bare TiN(100), MoCl5 adsorbed on a full inhibitor layer of bis(dimethylamino)dimethylsilane (bound by SiMe2(NMe2)2 → SiC4H12N* + C2H6N*; 1.1 per nm²), 1.78 nm² cell, gas at 10 Pa by transition-state theory on rev-vdW-DF2//r2SCAN+rVV10 (remark: not checked against measurements; with estimated vibrations) -> log10 θ$_{eq}$ of the intact molecule at 400 °C, neglecting reactions 0.0
clean copper (111) surface, tetraisopropoxohafnium adsorbed on a full inhibitor layer of acetylacetone (enol) (bound by Hacac → C5H7O2* + ½ H2; 2.7 per nm²), 1.48 nm² periodic slab, gas held at 10 Pa by transition-state theory on r2SCAN+rVV10 (remark: not checked against measurements; the inhibitors move aside, over an unknown barrier; with estimated vibrations) -> log10 θ$_{eq}$ of the intact molecule at 250 °C, neglecting reactions -7.2
amorphous Al$_{2}$O$_{3}$ surface with an OH density of 7.2 nm⁻², MoF6 adsorbed on a full inhibitor layer of ethanol (bound by EtOH + OH* → C2H5O* + H2O; 5.4 per nm²), 1.11 nm² periodic slab, gas held at 10 Pa by transition-state theory on optB88-vdW//r2SCAN+rVV10 (remark: not checked against measurements; one patch of a glass that a learned potential made; the adsorbed precursor has a lower state, perhaps behind a barrier; the slab has a lower form; with estimated vibrations) -> log10 θ$_{eq}$ of the intact molecule at 400 °C, neglecting reactions -10.2
amorphous Si3N4 with 4.3 NH2 and 4.3 NH per nm², bis(ethylcyclopentadienyl)ruthenium adsorbed on a full inhibitor layer of butyltrihydroxysilane (bound by Si(nBu)(OH)3 + NH2* → SiC4H11O3* + NH3; 3.4 per nm²), less one molecule per cell,, 1.16 nm² cell, gas at 10 Pa by transition-state theory on optB88-vdW//r2SCAN+rVV10 (remark: not checked against measurements; one patch of a glass that a learned potential made; the reference layer relaxed to a lower form; the slab has a lower form; with estimated vibrations) -> log10 θ$_{eq}$ of the intact molecule at 250 °C, neglecting reactions -0.1
amorphous HfO$_{2}$ surface with an OH density of 6.7 nm⁻², HfCl4 adsorbed, 1.19 nm² periodic slab, gas held at 10 Pa by transition-state theory on rev-vdW-DF2//r2SCAN+rVV10 (remark: not checked against measurements; one patch of a glass that a learned potential made) -> log10 θ$_{eq}$ of the intact molecule at 250 °C, neglecting reactions 0.0
clean molybdenum (110) surface, Mo(CO)6 adsorbed on a full inhibitor layer of butylamine (bound by BuNH2 → C4H10N* + ½ H2; 5.9 per nm²), 1.54 nm² periodic slab, gas held at 10 Pa by transition-state theory on optB88-vdW//r2SCAN+rVV10 (remark: not checked against measurements; with estimated vibrations) -> log10 θ$_{eq}$ of the intact molecule at 250 °C, neglecting reactions -8.6
amorphous SiO$_{2}$ surface with an OH density of 4.1 nm⁻², tricarbonyl(cycloheptatriene)molybdenum adsorbed, 1.45 nm² periodic slab, gas held at 10 Pa by transition-state theory on r2SCAN+rVV10 (remark: not checked against measurements; one patch of a glass that a learned potential made; the slab has a lower form) -> log10 θ$_{eq}$ of the intact molecule at 250 °C, neglecting reactions -5.0
bare Ru(0001), tetrakis(dimethylamido)titanium adsorbed on a full inhibitor layer of acetylacetone (enol) (bound by Hacac → C5H7O2* + ½ H2; 2.5 per nm²), 1.57 nm² cell, gas at 10 Pa by transition-state theory on r2SCAN+rVV10 (remark: not checked against measurements; with estimated vibrations) -> log10 θ$_{eq}$ of the intact molecule at 250 °C, neglecting reactions -6.9
clean tungsten (110) surface, MoCl5 adsorbed on a full inhibitor layer of methanethiol (bound by MeSH → CH3S* + ½ H2; 8.1 per nm²), less one molecule per cell,, 1.48 nm² periodic slab, gas held at 10 Pa by transition-state theory on r2SCAN+rVV10 (remark: not checked against measurements; each molecule is taken to wait as the bound ion; the adsorbed precursor is ionized, so this holds only at about one per cell; the reference layer relaxed to a lower form; with estimated vibrations) -> log10 θ$_{eq}$ of the intact molecule at 400 °C, neglecting reactions 0.0
amorphous TiO$_{2}$ surface with an OH density of 4.1 nm⁻², butanethiol adsorbed, 1.46 nm² periodic slab, gas held at 10 Pa by transition-state theory on r2SCAN+rVV10 (remark: not checked against measurements; one patch of a glass that a learned potential made) -> log10 θ$_{eq}$ of the intact molecule at 250 °C, neglecting reactions -3.6